DFT (PBE) predicts that cubic Sr₂MnFeO₆ (space group Fm3̄m) (at 2.5 GPa) has a largest on-site spin moment of 2.863 μ_B.

DFT-LDA gives α-quartz SiO2 (space group P3221) (remark: doubtful: it includes the strain energy of another functional's geometry) an E − E(P6222) of -11.41 meV per atom.

PET-MAD-S 1.6 (machine-learned potential) gives NaSr2CBr (space group P4mm) a softest optical mode frequency at q = 0 (negative if unstable) of 46.33 cm^-1.

PW91 gives tetragonal Mg₂SSe (space group P4̄m2) (+1% uniaxial strain along [110]) a calculated electronic band gap of 2.83 eV.

Experiment gives Sn3N4 (γ, spinel, Fd-3m) a density of 7.42 g/cm³. DFT-LDA predicts that β-Sn3N4 (space group P63/m) (remark: doubtful) has a ρ of 6.027 g/cm3.

DFT (PBE) gives orthorhombic SnGeO₄ (space group Cmmm) (-0.75% uniaxial strain along [010]) (remark: doubtful) a mean electronic dielectric constant ε_∞ of 4.839.

In experiments on unstrained SrO (NaCl type, Fm-3m), the smallest direct gap is 5.79 eV (single crystal, 2 K, direct gap at X point). HSE06@PBE gives rock-salt SrO (space group Fm-3m) (-2% uniaxial strain along [001]) a calculated direct band gap of 5.041 eV.

HSE06@PBE gives strontianite (SrCO3) (space group Pnma) a calculated direct band gap of 6.542 eV.